* Y14N9S5 (space group No. 166): r²SCAN 555 nm reflectivity contrast between light polarizations 12 points
* Sr2LaY2Se4I2 (space group No. 107): r²SCAN+rVV10 555 nm reflectivity contrast between light polarizations 4 points